Simulation summary

Crystal & Symmetry & Theory & Work of adhesion W_ad on Zn(0001) (r2SCAN) [J/m2] \\
\hline
Fe3Mn2Si & P4/nmm & r2SCAN & 2.08 \\